Simulation summary

1. GaP (F-43m), perfect 60° dislocation, Burgers vector 1/2⟨110⟩, line along ⟨110⟩, glide plane (111), core structure: glide set, with a 5/7 ring and a single period, dipole array with cores 19 Å apart: r²SCAN (remark: not checked against measurements) shortest Ga-P bond length at the Ga core 2.28 Å, maximum Ga–P bond length at the Ga core 2.56 Å, Ga-Ga bond length at the Ga core 2.41 Å